{"compound": "monoclinic gallia", "system": "rhodium dopant on a gallium site (Rh_{Ga}), octahedral Ga site, neutral, 1e20 defects/cm³", "method": "r²SCAN + T-matrix and Boltzmann transport", "remark": "this method missed its lab check; the longest shear waves are probably too slow", "mean phonon-defect scattering rate at 1 THz (mass perturbation only) [ns⁻¹]": 0.019}
{"compound": "Me-amd adsorbed on Al-terminated Ni2Al3(10-11)", "system": "Me-amd: N,N'-dimethylacetamidinate", "method": "optB88-vdW//rev-vdW-DF2", "remark": "the same calculation in rev-vdW-DF2 missed its lab check", "formation energy referenced to gas-phase CH4, NH3 and H2 [eV]": 1.67}
{"compound": "SiO2 on Si3N4", "system": "Si dangling bond (backed by two N and one O) with added O (charge -1; 0.1 Å into the amorphous Si3N4 from the interface; nearest its centre are O at 0.8 Å, Si at 0.8 Å and O at 2.0 Å) in a stack", "method": "PBEsol on HSE06 geometries", "remark": "atoms' shifts narrowly missed their lab check; one small model of the interface; a lower structure may be missing", "defect-induced initial-state ΔEB(Si 2p) for one atom at a distance of 2.8 Å from the defect center [eV]": -0.07, "defect-induced initial-state ΔEB(O 1s) for one atom at a distance of 2.9 Å from the defect center [eV]": -0.21, "defect-induced chemical shift of the silicon 2p binding energy (initial state, one atom, lower-valued of 2 environments at 3.0 Å from the defect centre) [eV]": -0.13, "defect-induced Si 2p XPS binding energy shift in the initial-state approximation for the one atom of the higher-valued of 2 types located 3.0 Å from the center of the defect [eV]": -0.05, "defect-induced chemical shift of the oxygen 1s binding energy (initial state, one atom, lower-valued of 2 environments at 3.1 Å from the defect centre) [eV]": -0.36, "defect-induced O 1s XPS binding energy shift in the initial-state approximation for the one atom of the higher-valued of 2 types located 3.1 Å from the center of the defect [eV]": -0.14}
{"compound": "monoclinic zirconium oxide", "system": "titanium dopant on a zirconium site next to a vacant oxygen site (Ti_{Zr}–Va_{O}), charge 0, spin 1, on the O site with 3 Zr at a mean 2.09 Å, about C1 symmetry, nucleus: Zr with 6 O at 2.03 to 2.26 Å, 3.39 Å from the atom with the most spin", "method": "r²SCAN on HSE06 geometries", "remark": "not checked against measurements", "CQ(⁹¹Zr) [MHz]": -47.5}
{"compound": "amorphous indium-zinc oxide (1:2 In:Zn)", "system": "O atom (bonded to 2 In and 2 Zn; 2.84 Å from the defect) at an O vacancy holding one H (charge -1; as H on metal; the missing O was bonded to 2 In and 2 Zn; nearest metals Zn at 1.9 Å, In at 2.1 Å, Zn at 2.4 Å, In at 2.5 Å and Zn at 2.9 Å)", "method": "HSE06 on r²SCAN geometries", "remark": "such values missed their lab check; a learned potential made the glass; it may ionize in a larger cell; metals trap two of the electrons, and in HSE06 such forms are almost never as stable as charge +1; includes a lasting rearrangement of the glass", "electric quadrupole coupling constant C_Q of the O-17 nucleus [MHz]": -2.17}
{"compound": "amorphous In-Ga-Zn-O (In:Ga:Zn = 1:4:1)", "system": "O atom (bonded to 2 In, 1 Ga and 1 Zn; 2.73 Å from the defect) at interstitial H (charge -1; as H on metal; nearest metals Ga at 1.6 Å, Zn at 1.8 Å, Ga at 2.8 Å, Ga at 2.9 Å and In at 3.1 Å)", "method": "r²SCAN", "remark": "not checked against measurements; a learned potential made the glass; usually not the lowest form at this charge; includes a lasting rearrangement of the glass; without the cell's charged background, about 0.2 eV higher per unit of positive charge; with the core hole its sign may differ", "initial-state O 1s core-level binding energy shift relative to the O average in the defect-free film [eV]": 0.03, "defect-induced initial-state shift in the O 1s binding energy of the same atom [eV]": -0.22}
{"compound": "Sc adatom on free-standing monolayer 2H-MoSe2", "method": "r²SCAN+rVV10 with spin–orbit coupling", "remark": "such values missed their lab check", "double donor level (2+/+) above Ev [eV]": -0.04, "double donor level (2+/+) below Ec [eV]": 1.50, "vacuum-aligned ε(+2/+1) [eV]": -5.52}
{"compound": "CO on unpassivated Ge(111) (2×2) with adatoms and rest atoms", "system": "coverage 0.60 per nm², intact", "method": "r²SCAN+rVV10", "remark": "at best metastable, as a reacted form is lower in r2SCAN+rVV10", "deformation energy of the substrate [eV]": 0.00, "adsorbate distortion energy [eV]": 0.00, "interaction energy of the deformed adsorbate and surface [eV]": -0.18, "adsorption energy contribution from nonlocal vdW correlation [eV]": -0.10, "change in zero-point energy upon adsorption [eV]": 0.02, "highest harmonic vibrational frequency of the adsorbate [1/cm]": 2169}
{"compound": "polar orthorhombic (Pca21) ZrO2 with Al on 6.25% of the cation sites and Cl on 3.12% of the anion sites", "system": "stress-free, one quasi-random Zr30Al2O62Cl2 cell, single domain, axis 1 the long one and 3 along the polarization as counted from fluorite", "method": "GGA-PBEsol", "remark": "not checked against measurements", "stiffness coefficient C44 [GPa]": 76, "stiffness coefficient C55 [GPa]": 58, "stiffness coefficient C66 [GPa]": 97}
{"compound": "shorted metal-ferroelectric-metal structure of Pca2_1 ZrO2(001) with Ti-terminated TiN(111) as top and bottom electrodes", "system": "8 cation planes thick, rock-salt TiN strained to fit the film, abrupt single-domain model, polarization counted from cubic fluorite, with 1/2 O added and 1/2 H added for each outermost cation at its top interface", "method": "RPBE on r²SCAN+rVV10 geometries", "remark": "not checked against measurements; a band edge is near the Fermi level in r2SCAN+rVV10, so carriers may spill into the film; electrons in the film probably pin an interface's barrier", "interface-averaged electron Schottky barrier in the up-polarized state minus that in the down-polarized state [eV]": 0.22}
{"compound": "Si(100)(2×1) with 0.5 ML OH and 0.5 ML H paired on each dimer, with OH confined to one side of the row", "system": "surface O atom (bonded to H, and to Ti of the adsorbate; accepting an H bond from O; 0.8 Å above the adsorbate-free surface's top heavy atom) beside reacted Ti(OMe)4 (turned into C4H13O5Ti (with OH from the slab, on Si)), coverage 0.85 per nm²", "method": "PBEsol ΔSCF on r²SCAN+rVV10 geometries", "remark": "its lab check passed, but had no case like this; the surface is metastable, as it has a lower form; other products may be lower", "O 1s binding energy (referenced to the vacuum level of the adsorbate-free surface, calibrated to one measured line) [eV]": 535.67}
{"compound": "amorphous indium-gallium oxide (1:5 In:Ga)", "system": "O atom (of a hydroxyl; neighbours Ga at 1.85 Å (which has 4 O), In at 2.12 Å (6 O); H at 1.019 Å; 1.02 Å from the defect) at interstitial H (charge +1; as a hydroxyl; nearest metals Ga at 2.4 Å, Ga at 2.5 Å, In at 2.5 Å, Ga at 2.7 Å and Ga at 3.3 Å)", "method": "r²SCAN with a full core hole", "remark": "such values missed their lab check; a learned potential made the glass", "change in oxygen K-edge X-ray absorption onset energy from that of the same atom without the defect [eV]": 1.31, "change in oxygen K-edge X-ray absorption centroid energy from that of the same atom without the defect [eV]": 1.26}
{"compound": "amorphous Ga-Zn oxide (Ga:Zn = 1:2)", "system": "O atom (bonded to 1 Ga and 2 Zn; to 1 Ga and 3 Zn without the defect; 2.91 Å from the defect) at an O vacancy holding one H (charge -1; as H on metal; the missing O was bonded to 2 Ga and 1 Zn; nearest metals Zn at 1.8 Å, Ga at 1.9 Å, Ga at 2.1 Å, Zn at 2.7 Å and Ga at 3.4 Å)", "method": "HSE06 on r²SCAN geometries", "remark": "such values missed their lab check; a learned potential made the glass; metals trap two of the electrons, and in HSE06 such forms are almost never as stable as charge +1; the sign means little, as η is near 1", "electric quadrupole coupling constant C_Q of the O-17 nucleus [MHz]": 3.45}
{"compound": "heavily C-doped InN (P6₃mc) at a doping level of 8.9×10²⁰ cm⁻³ (2.78% of In replaced)", "system": "periodic array of neutral dopants, at the undoped r2SCAN lattice, site symmetry m, no spin-orbit coupling", "method": "r²SCAN", "remark": "not checked against measurements", "number of free electrons per dopant atom": 1}
{"compound": "the reaction SiBr2I* → SiBr2* + I* on Si/Ti-terminated C54-TiSi2(131) (axes a < b < c)", "method": "rev-vdW-DF2", "remark": "a reactant or product has no intact minimum", "transition-state Si–I bond length for the bond being broken [Å]": 3.19, "rigid-slab imaginary frequency at the first-order saddle point, given as a positive number [1/cm]": 62, "Q_ads^TS (Bader, net) [e]": -0.84, "zero-point energy correction to the forward activation energy [eV]": -0.01}
{"compound": "gaseous ZnF", "system": "name: zinc monofluoride", "method": "binary-encounter-Bethe (BEB) theory on G0W0 levels//ωB97X-D3(BJ)", "remark": "not checked against measurements", "Maxwellian electron-impact ionization rate coefficient at Te = 2 eV [m³/s]": 1.2e-16, "Maxwellian electron-impact ionization rate coefficient at Te = 3 eV [m³/s]": 8.7e-16, "Maxwellian electron-impact ionization rate coefficient at Te = 5 eV [m³/s]": 5.4e-15, "Maxwellian electron-impact ionization rate coefficient at Te = 10 eV [m³/s]": 2.8e-14}
{"compound": "gas-phase abstraction Sc(MeCp)3 + OH → Sc(cyclo[C(CH2)CHCHCHCH])(MeCp)2 + H2O", "method": "ωB97X-D3(BJ)", "Hirshfeld stockholder charge on the first product's scandium atom [e]": 0.38, "length of the newly formed O–H bond in the second product [Å]": 0.96, "Mayer bond order (MBO) of the newly formed O–H bond in the second product": 1.00, "Hirshfeld atomic charge of O in the second reaction product [e]": -0.33}
{"compound": "clean Cu2O(111)", "system": "O atom (bonded to C, and to 2 Cu of the surface) of intact adsorbed Mo(CO)6, coverage 0.81 per nm²", "method": "r²SCAN on r²SCAN+rVV10 geometries", "remark": "another termination may be more stable; the surface is metastable, as it has a lower form; partly dissociated, with a bond stretched by over 18%; includes a rearrangement of the slab; a bond of the surface opens", "ground-state Bader charge of O [e]": -1.19}
{"compound": "Hf(CH2)(CH3)Cp2 adsorbed on Hf/N-terminated HfN(100)", "method": "RPBE//rev-vdW-DF2", "remark": "the same calculation in rev-vdW-DF2 missed its lab check", "formation energy relative to Hf(s), CH4(g) and H2(g) [eV]": 12.85}
{"compound": "α-cristobalite SiO2(101) with mixed OSiMe3/OH termination (2.4 and 2.4 nm⁻², respectively)", "system": "etch step (*O)Si(CH3)3 + HF(g) + NH3(g) → *OH + NH3(g) + SiF(CH3)3(g) (HF breaking the last Si-O back bond, with NH3 as the proton's relay), 1.63 nm² cell", "method": "HSE06-D3(BJ)//r²SCAN+rVV10", "remark": "r2SCAN+rVV10 missed its lab check on barriers", "activation barrier relative to the adsorbed state [eV]": 1.23, "TS energy relative to separated reactants [eV]": -0.19, "reverse activation barrier relative to the adsorbed products [eV]": 1.23, "overall energy barrier, desorption included (largest energy rise from any state to any later state) [eV]": 1.23}
{"compound": "3C-carborundum", "system": "iridium dopant on a silicon site (Ir_{Si}), 3C polytype, charge 0, spin 1/2, about Cs symmetry, nucleus: C with 4 Si at 1.88 to 1.89 Å, 4.77 Å from the atom with the most spin, mean of 2 alike, the 3rd highest in isotropic coupling's size of 4 such", "method": "HSE", "remark": "probably depends on the cell's size", "smallest-magnitude principal value of the ¹³C hyperfine tensor [MHz]": 11.5, "¹³C hyperfine principal value A2 (intermediate in magnitude) [MHz]": 11.5, "largest-magnitude principal value of the ¹³C hyperfine tensor [MHz]": 13.6, "core-polarization contribution to the ¹³C isotropic hyperfine coupling constant [MHz]": -0.33}
{"compound": "pristine (100) facet of Cu", "system": "ordered monolayer of the carboxylic acid C13H10O2 (R-COOH → RCOO* + ½ H2, R = biphenyl-4-yl)", "method": "optB88-vdW on rev-vdW-DF2 geometries", "remark": "this kind of calculation missed its lab check", "packing density with the lowest energy per molecule among 3.94, 4.51 and 5.26 [molecules/nm²]": 4.51}
{"compound": "amorphous indium-gallium oxide (1:1 In:Ga)", "system": "Ga atom (bonded to 5 O at 1.84 to 2.05 Å), defect-free, quenched sample 6", "method": "r²SCAN", "remark": "such values missed their lab check; a learned potential made the glass", "nuclear quadrupole coupling constant C_Q of ⁷¹Ga [MHz]": 10.9, "electric field gradient asymmetry parameter": 0.54}
{"compound": "SiH2I2 on Si-terminated PtSi(011) (cell axes b < a < c) pre-covered with 6.3 I/nm²", "system": "1.58 nm² cell", "method": "r²SCAN+rVV10//rev-vdW-DF2", "remark": "the same calculation in rev-vdW-DF2 missed its lab check on clean surfaces; the surface itself rearranges", "E_ads (negative if bound) [eV]": -0.52}